{"compound": "amorphous InGaZnO4 of low density (4.75 g/cm³)", "system": "O atom (bonded to 1 In, 1 Ga and 1 Zn; 3.66 Å from the defect) at interstitial H (charge -1; as a hydroxyl; nearest metals Ga at 2.3 Å, Zn at 2.4 Å, In at 2.6 Å, Zn at 2.9 Å and In at 3.0 Å)", "method": "LAK on r2SCAN geometries", "remark": "such values missed their lab check; a learned potential made the glass; metals trap two of the electrons, and in HSE06 such forms are almost never as stable as charge +1", "oxygen-17 quadrupolar coupling C_Q [MHz]": 2.86}